DFT results

gaseous CFBr2I⁻, doublet, anion of: dibromofluoroiodomethane by ωB97X-D3(BJ) => Hirshfeld ρs per Br atom 0.09, Hirshfeld spin population ρ_spin(I) 0.43
gaseous CClBr2I⁻, doublet, anion of: dibromochloroiodomethane by ωB97X-D3(BJ) => Hirshfeld ρs per Br atom 0.07, Hirshfeld spin population ρ_spin(I) 0.43